Computed values

We ran r2SCAN+rVV10 on antiperovskite Co4N (+1.6% equibiaxial strain in (001)) and found that its net magnetic moment μ is 1.36 μB per atom.

We ran PBEsol on Sn4GaZnCo6 (P6/mmm, no. 191) (in the Co6ZnGaGe4 lattice) and found that its net magnetic moment μ is 0.07 μB per atom.

We ran SOGGA on AgEuSeF (P4/nmm, no. 129) and found that its net magnetic moment μ is 1.74 μB per atom.

We ran rMS-RPBEl on VTe2 (P6_3mc, no. 186) and found that its net magnetic moment μ is 0.44 μB per atom.

When VS2 (R-3m, no. 166) (in the TaS2 lattice) is calculated with rVV10+SOC, the net magnetic moment μ is 0.33 μB per atom.

We ran PBEsol+SOC on TaCrSr2O6 (I4/m, no. 87) (remark: not the ground state) and found that its net magnetic moment μ is 0.30 μB per atom.

When AlRuSr2O6 (Fm-3m, no. 225) (+1.5% biaxial strain in (001), no Poisson relaxation) is calculated with PBEsol (remark: not the ground state), the net magnetic moment μ is 0.26 μB per atom.

We ran LDA on LaTiO (P4/nmm) and found that its net magnetic moment μ is 0.00 μB per atom.